Computed values

In the lab, CuGaS1.5Se0.5 (alloy, I-42d) shows an optical gap of 2.14 eV (temperature not clearly stated, probably 77 K, absorption).
Task: estimate the an optimally tuned hybrid with spin-orbit coupling result for Ga₂Cu₂SeS₃ (C2).
Answer: calculated band gap 2.1 eV

Q: What does HSE06 hybrid DFT give for NiLaI (P3̄m1)?
A: The calculated band gap is 0.3 eV.

Task: estimate the r2SCANh result for Ta₈Zn₇CdO₂₈ (C2).
Answer: calculated band gap 4.7 eV

Q: What does DD-RSH-CAM give for scandium monosilicate (Sc₂SiO₅) (C2/c)?
A: The calculated band gap is 8.6 eV.

Q: What does HSE06 hybrid DFT give for BiGa₈As₇ (F4̄3m)?
A: The calculated band gap is 0.7 eV.

Q: What does HSE06 hybrid DFT give for CdNaCsS₂ (I4̄m2)?
A: The calculated band gap is 2.7 eV.

Q: What does HSE06 hybrid DFT give for CaTe₂O₅ (P2₁/c)?
A: The calculated band gap is 4.6 eV.

Q: What does HSE06 hybrid DFT give for Ge₂ON₂ (Cmc2₁)?
A: The calculated band gap is 4.4 eV.

Q: What does r2SCANh give for Al₃₂C₁₆OSe₈S₇ (I4̄)?
A: The calculated band gap is 2.4 eV.

Task: estimate the r2SCAN meta-GGA result for Sc2AlN (C2/c).
Answer: calculated band gap 0.0 eV

Task: estimate the r2SCANh result for Sn₁₆Mg₁₅CaO₄₈ (R3).
Answer: calculated band gap 4.5 eV

Task: estimate the DFT (PBEsol) result for HfSc (P6̄m2).
Answer: calculated band gap 0.0 eV

Q: What does DD-RSH-CAM with spin-orbit coupling give for Zn₂Si₂AsP₃ (C2)?
A: The calculated band gap is 1.9 eV.

Task: estimate the HSE06 hybrid DFT result for Ir₃Cu₃S₈ (R3̄m).
Answer: calculated band gap 0.0 eV

Task: estimate the DD-RSH-CAM with spin-orbit coupling result for HgAg₂SiTeS₃ (Cm).
Answer: calculated band gap 1.3 eV

Q: What does HSE06 hybrid DFT give for CuY₇I₁₂ (R3̄)?
A: The calculated band gap is 0.0 eV.